orthorhombic cobaltous chromate (space group Cmcm, #63) by GW (G₀W₀@r2SCAN) => theoretical lowest direct bandgap 1.90 eV, theoretical band gap with SOC 1.87 eV, Z(VBM) 0.61, quasi-particle pole strength at the conduction band bottom 0.64
HoErCBr2 (space group P3m1) by r2SCAN+rVV10 shifted to the HSE06 gap (remark: 4f levels left out) => theoretical absorption edge offset above E<sub>g</sub> 0.11 eV, absorption threshold for vertical transitions at α = 10 μm⁻¹ 1.66 eV, direct-transition absorption coefficient α(589 nm) 19 per μm, η<sub>max</sub> of an ideal 0.5 μm thick solar cell (direct transitions only) 27.5 %
tetragonal HfMgPd (space group P4/nmm, #129) by r2SCAN => average volume per atom 18 Å³/atom
hexagonal AuGeY (space group P-62m, #189) by r2SCAN => D(E<sub>F</sub>) 0.12 per eV per atom
UCl3·6H2O (space group P2/c) by r2SCAN+rVV10 => magnitude of m<sub>s</sub>(U) with SOC 2.44 Bohr magnetons, total spin magnetic moment with spin-orbit coupling 2.90 μB per formula unit
monoclinic Br<sub>5</sub>IIn<sub>6</sub> (space group C2/m, #12) by r2SCAN+rVV10 => average electron effective mass 0.26 mₑ
hexagonal GeLiSm (space group P-62m, #189) by r2SCAN => reflectivity for light of wavelength 450 nm 51 %, reflectivity for light of wavelength 550 nm 50 %, reflectivity for light of wavelength 633 nm 50 %, reflectivity for light of wavelength 650 nm 50 %
orthorhombic Pt<sub>2</sub>Rh<sub>3</sub>V<sub>3</sub> (space group Pmmm, #47) by r2SCAN => net magnetization 0.0 μB per atom
monoclinic As<sub>4</sub>Hf<sub>2</sub>Ni<sub>2</sub>Pd<sub>2</sub>Zr (space group Pm, #6) by r2SCAN => first-neighbor distance r(Ni–As) 2.36 angstrom, first-neighbor distance r(Pd–As) 2.47 angstrom, first-neighbor distance r(Zr–As) 2.60 angstrom, first-neighbor distance r(Hf–As) 2.70 angstrom
hexagonal AgAuGe<sub>2</sub>La<sub>2</sub> (space group P-6m2, #187) by r2SCAN => lightness in the CIE L*a*b* color space 72, CIELAB red-green coordinate a* 1, CIE 1976 b* coordinate 0.00, CIELAB chroma 1
triclinic Br<sub>3</sub>InZn (space group P1, #1) by r2SCAN+rVV10 => first-neighbor distance r(Zn–Br) 2.35 angstrom, first-neighbor distance r(In–Br) 3.20 angstrom
Cs3K3Te4Se2 (space group P-62m) by r2SCAN+rVV10 => average partial charge on cesium by Bader partitioning 0.74 e, average partial charge on potassium by Bader partitioning 0.82 e, average partial charge on tellurium by Bader partitioning -0.78 e, average partial charge on selenium by Bader partitioning -0.79 e